crystal & case & method & remark & base-10 logarithm of the uptake rate on Ru(0001) relative to SiOCH at 150 °C \\
\hline
bare Ru(0001) surface versus a methylated amorphous SiO$_{2}$ surface used to model SiOCH, with 2.8 Si-CH$_{3}$ and 1.4 OH per nm² & initial uptake of tricarbonyl(trimethylenemethane)ruthenium after the inhibitor butylamine (100 Pa; a full layer wherever it stays), precursor pressure at the surface 10 Pa & transition-state theory on optB88-vdW//r2SCAN+rVV10 (no better than guessing on published processes) & r2SCAN+rVV10 missed its lab check on sticking probabilities; first steps on ideal surfaces, not a film's selectivity; one patch of a glass that a learned potential made; the slab may have a lower form; this approach missed its lab check on selectivity; uptake on Ru(0001) is rough; uptake on SiOCH may be too low & 4.4 \\